Simulation summary

* intermetallic TaW2Cu (space group Fm-3m): PET-MAD-S 1.6 (machine-learned potential) volume 15.4 Å³/atom
* intermetallic La3Pb7 (space group Cmmm): DFT (PBEsol) density 10.40 g/cm³, mean distance to the nearest neighbour 3.270 Å, lattice constant a 4.614 Å, lattice constant b 27.59 Å, lattice constant c 4.682 Å, mean distance from the La site to its 12 nearest neighbours 3.516 Å